[HSE06] RuAl6 (space group Cmcm), Ge substituting for Ru, 1 in 4: ΔE_sub = 4.9 eV
[MACE-MPA-0 (machine-learned potential)] InGaZnO4 (space group R3m), Tl substituting for Zn, 1 in 4: ΔE_sub = 2.4 eV
[HSE06] tetragonal WMoPd4 (space group No. 123), Nb substitutional on W (Nb_W), site fraction 1/9 (remark: doubtful: it includes the strain energy of another functional's geometry): ΔE_sub = -1.1 eV
[r²SCAN] PtN2 (space group Pa-3), Sn substituting for Pt, 1 in 8: ΔE_sub = 0.4 eV
[r2SCAN+SOC] tetragonal Ti2Ni2Ag (space group No. 127), Zr substitutional on Ti (Zr_Ti), site fraction 1/12: ΔE_sub = 0.0 eV
[r2SCAN+rVV10] triclinic In6GaP7 (space group No. 1), S substitutional on P (S_P) (site 2 of 4), site fraction 1/14 (remark: doubtful): ΔE_sub = 0.2 eV
[r2SCAN+SOC] K2NaCdF6 (space group I4/m), Hg substituting for Cd, 1 in 4: ΔE_sub = 1.8 eV
[r²SCAN] NiGaF6 (space group R-3), Cd substituting for Ga, 1 in 4 (remark: doubtful): ΔE_sub = 3.5 eV
[PBEsol] rhombohedral ScRu2RhGa4 (space group No. 166), Al substitutional on Ga (Al_Ga) (next to 6 Ga, 3 Rh, 4 Ru and 1 Sc), site fraction 1/16: ΔE_sub = -0.6 eV
[MACE-MPA-0 (machine-learned potential)] Pd6Sn2Te (space group P-62m), Fe substituting for Pd (13-fold site), 1 in 18: ΔE_sub = 1.5 eV
[PBEsol] orthorhombic Pd5Al3 (space group No. 55), Cd substitutional on Pd (Cd_Pd) (next to 6 Al and 7 Pd), site fraction 1/20: ΔE_sub = 1.8 eV
[HSE06] CaPd2Sb (space group Pnma), La substituting for Ca, 1 in 8 (remark: doubtful: it includes the strain energy of another functional's geometry): ΔE_sub = -0.7 eV
[MACE-MPA-0 (machine-learned potential)] monoclinic ZrTi5NbN7 (space group No. 8), O substitutional on N (O_N) (site 1 of 7), site fraction 1/21: ΔE_sub = -1.6 eV
[PBEsol] hexagonal Sr4Zn2AlSi5 (space group No. 187), Ag substitutional on Zn (Ag_Zn), site fraction 1/6 (remark: doubtful: the cells may differ in a second way, such as a distortion that only some of them made, so their differences needn't come from the stated change): ΔE_sub = 0.3 eV
[r2SCAN+D3(BJ)] monoclinic MoAl5 (space group No. 15), Si substitutional on Mo (Si_Mo), site fraction 1/6: ΔE_sub = 3.6 eV
[HSE06] monoclinic Cu2HgGeS3Se (space group No. 8), I substitutional on Se (I_Se), site fraction 1/4 (remark: doubtful: it includes the strain energy of another functional's geometry): ΔE_sub = 1.7 eV
[PBEsol] cubic Sc4Ge3 (space group No. 220), Si substitutional on Ge (Si_Ge), site fraction 1/12: ΔE_sub = 0.3 eV
[SG4] tetragonal Ta4W5Mo (space group No. 123), Ti substitutional on Ta (Ti_Ta) (site 1 of 2), site fraction 1/16 (remark: doubtful: it includes the strain energy of another functional's geometry): ΔE_sub = 0.4 eV
[PBEsol] monoclinic InGaS2Se (space group No. 8), As substitutional on S (As_S) (next to 1 Ga and 2 In), site fraction 1/12: ΔE_sub = 1.3 eV
[PBEsol] Ruddlesden-Popper Ba2ZrO4, Na substitutional on Ba (Na_Ba), site fraction 1/10: ΔE_sub = 4.4 eV
[r²SCAN] tetragonal Sn2Si3C2Ge3 (space group No. 119), Pb substitutional on Si (Pb_Si) (next to 4 C), site fraction 1/15: ΔE_sub = 0.1 eV
[r2SCAN+SOC] trigonal FrAu3Se2 (space group No. 164), Ag substitutional on Au (Ag_Au), site fraction 1/18: ΔE_sub = -0.1 eV
[r²SCAN] monoclinic PbSnSe2 (space group No. 10), P substitutional on Se (P_Se) (site 4 of 4), site fraction 1/16 (remark: doubtful: it includes the strain energy of another functional's geometry): ΔE_sub = 1.0 eV
[r2SCAN+D3(BJ)-ATM+SOC] hexagonal vanadium monosulfide (VS) (space group No. 187), Ti substitutional on vanadium (Ti_V), site fraction 1/18: ΔE_sub = -1.1 eV